Nb3WAl2B2 in P3m1 by hybrid DFT (HSE06) -> V/N 14.7 Å³/atom